First-principles data

We ran LAK on neutral V(Sb) in hexagonal PtBaSb [P6̄m2, hexagonal] (supercell size: 24 atoms, reference: pure elements) (remark: doubtful: it includes the strain energy of another functional's geometry) and found that its ΔE_f is 2.33 eV.
When a neutral Se-on-S antisite (next to 3 Nb) in WNbS2Se2 [P3m1] (24-atom cell, from the pure elements) is calculated with LDA (remark: doubtful: it includes the strain energy of another functional's geometry), the ΔE_f is 0.80 eV.
We ran PBEsol on neutral V(Al) in rhombohedral ordered InGa₀.₅Al₀.₅O₃ [R3, rhombohedral] (supercell size: 40 atoms, reference: pure elements) and found that its ΔE_f is 12.22 eV.
When neutral Nb(Pd) (site 2 of 2) in alpha-Pd₃Nb (supercell of 36 atoms, under niobium-rich conditions) is calculated with r²SCAN (remark: doubtful: it includes the strain energy of another functional's geometry), the ΔE_f is 1.20 eV.
We ran r²SCAN on neutral Sn(Si) in orthorhombic ordered Sn₀.₅Ge₁.₅SiN₄ [Imm2, orthorhombic] (supercell size: 28 atoms, reference: pure elements) (remark: doubtful) and found that its ΔE_f is 3.82 eV.
When a neutral N vacancy (site 1 of 2) in Y2Sc3AlN6 [C2/m] (36-atom cell, from the pure elements) is calculated with PBE, the ΔE_f is 2.91 eV.
When neutral Oᵢ in cubic ordered GaAs₀.₂₅P₀.₇₅ [P4̄3m, cubic] (supercell size: 32 atoms, reference: pure elements) is calculated with LDA (remark: doubtful: it includes the strain energy of another functional's geometry), the ΔE_f is -1.89 eV.
We ran r²SCAN on a neutral Li interstitial in AlIn3P4 [P-43m] (32-atom cell, from the pure elements) and found that its ΔE_f is 0.54 eV.
When neutral V(Zr) (site 2 of 2) in rhombohedral WZr₄C₅ [R3̄m, rhombohedral] (supercell size: 30 atoms, reference: pure elements) is calculated with PET-OMat-S (machine-learned potential), the ΔE_f is 8.44 eV.
When neutral Oᵢ in wurtzite indium mononitride (supercell of 36 atoms, under indium-rich conditions) is calculated with LDA (remark: doubtful: it includes the strain energy of another functional's geometry), the ΔE_f is -0.02 eV.
When neutral Fe(As) in orthorhombic iron diarsenide [Pnnm, orthorhombic] (supercell of 24 atoms, under arsenic-rich conditions) is calculated with PBE, the ΔE_f is 3.26 eV.
When neutral V(Rb) in rhombohedral ordered Rb₀.₅K₀.₅H [R3̄m, rhombohedral] (supercell size: 28 atoms, reference: pure elements) is calculated with LDA (remark: doubtful: it includes the strain energy of another functional's geometry), the ΔE_f is 3.02 eV.
When neutral V(Se) (site 1 of 4) in monoclinic MoNb₃S₄Se₄ [Pm, monoclinic] (supercell size: 24 atoms, reference: pure elements) is calculated with PBE+D3(BJ), the ΔE_f is 2.83 eV.
We ran r²SCAN on neutral V(Cd) (site 4 of 5) in monoclinic ordered CdS₀.₂Te₀.₈ [Cm, monoclinic] (supercell size: 30 atoms, reference: pure elements) and found that its ΔE_f is 2.78 eV.
When a neutral C vacancy in Si3CGe2 [P3m1] (24-atom cell, from the pure elements) is calculated with r²SCAN (remark: doubtful: it includes the strain energy of another functional's geometry), the ΔE_f is -0.78 eV.
We ran PW91 on neutral V(Ni) in rhombohedral NiCoSi₄ [R3̄m, rhombohedral] (supercell size: 24 atoms, reference: pure elements) (remark: doubtful: it includes the strain energy of another functional's geometry) and found that its ΔE_f is 2.47 eV.
When neutral Ta(Nb) in hexagonal ordered Ta₀.₅Nb₀.₅N [P6̄m2, hexagonal] (supercell size: 36 atoms, reference: pure elements) is calculated with PBE, the ΔE_f is 0.02 eV.
We ran PBE on neutral V(Cd) (site 2 of 2) in rhombohedral ordered CdSn₀.₅Ge₀.₅O₃ [R3, rhombohedral] (supercell size: 40 atoms, reference: pure elements) and found that its ΔE_f is 4.82 eV.
When neutral Te(S) in trigonal Cd₃SSeTe [P3m1, trigonal] (supercell size: 24 atoms, reference: pure elements) is calculated with PBEsol, the ΔE_f is 0.28 eV.
When neutral V(Ta) in rhombohedral TaZrC₂ [R3̄m, rhombohedral] (supercell size: 28 atoms, reference: pure elements) is calculated with PBE (remark: doubtful: it includes the strain energy of another functional's geometry), the ΔE_f is 6.30 eV.
When neutral V(Se) in 2H-WSSe (supercell size: 24 atoms, reference: pure elements) is calculated with PET-OMat-S (machine-learned potential) (remark: doubtful: it includes the strain energy of another functional's geometry), the ΔE_f is 2.73 eV.
When a neutral Ge interstitial in Pd2Ni2GeSi3 [Pm] (32-atom cell, from the pure elements) is calculated with PBEsol (remark: doubtful: it includes the strain energy of another functional's geometry), the ΔE_f is 2.34 eV.
We ran PET-OMat-S (machine-learned potential) on a neutral Hf-on-W antisite in HfTiW4 [F-43m] (24-atom cell, from the pure elements) and found that its ΔE_f is 0.97 eV.
We ran r²SCAN on neutral V(O) (site 3 of 4) in orthorhombic ordered Sn₀.₂₅Ge₀.₅Si₀.₂₅O₂ [Imm2, orthorhombic] (supercell size: 36 atoms, reference: pure elements) and found that its ΔE_f is 4.43 eV.